Computed values

trigonal U<sub>3</sub>P<sub>2</sub>S (P-3m1)
functional: DFT (r2SCAN)
E<sub>f</sub>: -1.50 eV atom⁻¹

LiPbF3 (R3c)
functional: r²SCAN+rVV10
average volume per atom: 11.9 Å³/atom

trigonal ScKP<sub>2</sub>O<sub>7</sub> (P312)
functional: DD-r²SCANH
offset of the lowest direct gap above the band gap computed with DD-r²SCANH: 0.09 eV

orthorhombic Mn<sub>5</sub>P<sub>2</sub>Se<sub>2</sub> (Pccm), transition: Néel
functional: PBE force theorem
Curie–Weiss temperature from the magnetic force theorem: -2786 K
width of the magnon spectrum from force-theorem calculations: 201 meV
force-theorem magnon velocity: 54.7 km/s

cubic Al<sub>2</sub>NiY<sub>6</sub> (Fm-3m)
functional: DFT (r2SCAN)
remark: the magnetic order is undecided
largest atomic magnetic moment: 0.09 μB
saturation magnetization: 0.09 T
abs((N_↑ − N_↓)/(N_↑ + N_↓)) at E<sub>F</sub>: 26 %
energy of the lowest non-ferromagnetic order relative to the ferromagnetic state: 3 meV per magnetic atom

hexagonal ScAuO<sub>2</sub> (P6<sub>3</sub>/mmc)
functional: hybrid DFT (HSE06)
computed smallest direct gap: 3.01 eV
density: 8.22 g/cm3

orthorhombic CrTlCl<sub>3</sub> (Pnma)
functional: r²SCAN+rVV10
magnetization M: 0.00 μB/atom

orthorhombic CuPtPd<sub>2</sub> (Cmmm), pair: Cu Pt
functional: PET-MAD, in a cluster expansion on structures that the potential relaxed and DFT didn't
disordering temperature from a cluster expansion fitted to a machine-learning potential: 870 K
temperature for complete loss of chemical long-range order from an MLIP cluster expansion (CE): 880 K
fraction of antisite defects at 1000 K (ML potential cluster expansion): 50 %
E<sub>ord</sub> (MLIP-CE): 24 meV/atom

tetragonal ordered Cs<sub>0.5</sub>Li<sub>0.5</sub>Br (P4/nmm)
functional: DD-r²SCANH with spin-orbit coupling
computed E<sub>g</sub>: 7.23 eV

monoclinic Ba<sub>2</sub>CuO<sub>4</sub>H<sub>2</sub> (P2<sub>1</sub>/m)
functional: DFT (r2SCAN)
density: 4.97 g/cm3
E<sub>compound</sub> − E<sub>competing</sub> phases: 32 meV/atom
atomization energy per atom: 4.54 eV atom⁻¹

Mn2PdF6 (P42/mnm)
functional: r²SCAN+U
magnetization M: 0.00 μB/atom

rhombohedral AcBa<sub>2</sub>SbO<sub>6</sub> (R-3)
functional: hybrid DFT (HSE06)
computed E<sub>g</sub>: 5.48 eV

RbBeAuS2 (Fmmm)
functional: HSEsol
magnetization M: 0.00 μB/atom

trigonal CuBiTeBr<sub>2</sub> (P3m1)
functional: a learned potential, on a structure that the potential relaxed and DFT didn't
volume after relaxation with a machine-learning interatomic potential instead of DFT: 29.40 Å³/atom
E<sub>f</sub> (MLIP energy and geometry, not DFT-relaxed): -0.427 eV atom⁻¹
energy relative to competing phases from a machine-learning potential, on a geometry optimized with the potential but not with DFT: 11 meV/atom

rhombohedral Mn<sub>6</sub>Mg<sub>2</sub>CaP<sub>6</sub> (R-3)
functional: r²SCAN+rVV10
density: 3.73 g/cm3
E<sub>compound</sub> − E<sub>competing</sub> phases: 29 meV/atom
atomization energy per atom: 3.94 eV atom⁻¹

tetragonal CuPt<sub>4</sub>Co<sub>3</sub> (I4/mmm)
functional: DFT (r2SCAN)
remark: the magnetic order is undecided
largest atomic magnetic moment: 2.32 μB
saturation magnetization: 0.86 T
abs((N_↑ − N_↓)/(N_↑ + N_↓)) at E<sub>F</sub>: 49 %
energy of the lowest non-ferromagnetic order relative to the ferromagnetic state: 1 meV per magnetic atom

rhombohedral Ba<sub>2</sub>Li<sub>5</sub>Sb<sub>3</sub> (R3m)
functional: HSEsol
E<sub>f</sub>: -0.96 eV atom⁻¹

rhombohedral InPt<sub>2</sub>Sc (R-3m)
functional: DFT (r2SCAN)
E<sub>f</sub>: -0.96 eV atom⁻¹

hexagonal RhBe<sub>3</sub>N<sub>3</sub> (P6<sub>3</sub>/mmc)
functional: hybrid DFT (HSE06)
computed E<sub>g</sub>: 2.57 eV

tetragonal Ga<sub>4</sub>Pt<sub>9</sub>Mn<sub>6</sub> (P4/mmm)
functional: DFT (r2SCAN)
E<sub>compound</sub> − E<sub>competing</sub> phases: 45 meV/atom
density of states at the Fermi level: 0.23 per eV per atom

orthorhombic CuCs<sub>2</sub>O<sub>2</sub> (Ibam)
functional: DFT (r2SCAN)
computed E<sub>g</sub>: 1.00 eV

monoclinic CaSeO<sub>4</sub>·2H<sub>2</sub>O (C2/c)
functional: r²SCAN+rVV10
density: 2.83 g/cm3
E<sub>compound</sub> − E<sub>competing</sub> phases: 3 meV/atom
atomization energy per atom: 4.08 eV atom⁻¹
experiment: density 2.68 g/cm³ (293 K)

monoclinic CuLi<sub>7</sub>F<sub>9</sub> (C2)
functional: DFT (r2SCAN)
average volume per atom: 8.8 Å³/atom

monoclinic CrRbICl<sub>2</sub> (Pc)
functional: r²SCAN+U
current spin polarization P (maximized over direction): 0.0 %
maximum altermagnetic spin splitting: 0.00 eV
average AM spin splitting: 0.000 eV
energy of the lowest non-altermagnetic order relative to the lowest altermagnetic order: -2.0 meV per magnetic atom

monoclinic ZrTeI<sub>2</sub> (C2/m)
functional: hybrid DFT (HSE06)
computed smallest direct gap: 1.41 eV
density: 4.68 g/cm3
E<sub>compound</sub> − E<sub>competing</sub> phases: 22 meV/atom

triclinic V<sub>5</sub>F<sub>12</sub> (P-1)
functional: r²SCAN+rVV10
density: 3.86 g/cm3
atomization energy per atom: 5.24 eV atom⁻¹
density of states at the Fermi level: 0.469 per eV per atom

Fe2MnSn (Cmcm)
functional: DFT (r2SCAN)
density: 8.13 g/cm3
E<sub>compound</sub> − E<sub>competing</sub> phases: 69 meV/atom
atomization energy per atom: 3.91 eV atom⁻¹
density of states at the Fermi level: 0.76 per eV per atom

hexagonal Ge2Sb2Te5 (P-3m1)
functional: r²SCAN+rVV10
density: 6.32 g/cm3
E<sub>compound</sub> − E<sub>competing</sub> phases: 20 meV/atom
atomization energy per atom: 3.00 eV atom⁻¹
experiment: density 6.441 g/cm³ (trigonal, X-ray density)

tetragonal CoFe<sub>2</sub>P (I-4)
functional: DFT (PBE)
E<sub>f</sub>: -0.36 eV atom⁻¹

tetragonal Mn<sub>2</sub>CaN<sub>2</sub> (I4/mmm)
functional: r²SCAN+rVV10
density: 4.78 g/cm3
E<sub>compound</sub> − E<sub>competing</sub> phases: 152 meV/atom
atomization energy per atom: 4.40 eV atom⁻¹

trevorite (Fe<sub>2</sub>NiO<sub>4</sub>)
functional: r²SCAN+U
density: 5.16 g/cm3
E<sub>compound</sub> − E<sub>competing</sub> phases: 126 meV/atom
experiment: density 5.38 g/cm³ (theoretical (fully dense) density)

rhombohedral RuFeNa<sub>2</sub>O<sub>6</sub> (R3)
functional: DFT (r2SCAN)
density: 4.30 g/cm3
E<sub>compound</sub> − E<sub>competing</sub> phases: 2 meV/atom
atomization energy per atom: 4.47 eV atom⁻¹